First-principles data

IrNiGeSi (space group Pmc21) by PBEsol -> volume 13.7 Å³/atom
Cu4In3Sn (space group Pmm2), uniaxially strained by +2.4% along [001] by PBE -> volume 18.5 Å³/atom
MgCd2ZnS4 (space group I-4) by PBE -> elastic constant C13 49.69 GPa, elastic constant C33 73.87 GPa, elastic constant C44 30.10 GPa, Poisson's ratio (Hill average) 0.338, longitudinal speed of sound in a polycrystal 4.708 km/s, transverse speed of sound in a polycrystal 2.330 km/s
ordered MoS0.25Se1.75 (space group Cm), under 3 GPa by GFN1-xTB (tight binding) -> volume 18.8 Å³/atom
SnSeTe, ultrathin sheet by r2SCAN (remark: doubtful) -> electron affinity 5.18 eV
NaAlTe2 (space group I4/mcm), +1.5% uniaxial strain along [100] by HSEsol -> calculated band gap 1.94 eV
CuScBr4 (space group C2/m) by LDA -> hole mass (harmonic mean over directions) 1.105 m_e
ordered NiSe0.5Te0.5 (space group P-6m2) by revPBE -> volume 17.3 Å³/atom
TaSbO5 (space group Cmcm), at 3 GPa by HSE06@PBE -> calculated band gap 3.23 eV
half-Heusler MgCuSb (space group F-43m), -0.75% (001) biaxial strain by PET-MAD-S 1.6 (machine-learned potential) -> energy relative to the unstrained cell 0.854 meV/atom, mean in-plane stress, positive in tension -0.932 GPa
hexagonal perovskite LaBa3Ru2O9 by PBE -> magnetic moment 0.20 μB/atom
B2AlP2As (space group P3m1), uniaxial ε_[0001] = +2.4%, ε⊥ = 0 by PBE+D3 -> calculated smallest direct gap 1.623 eV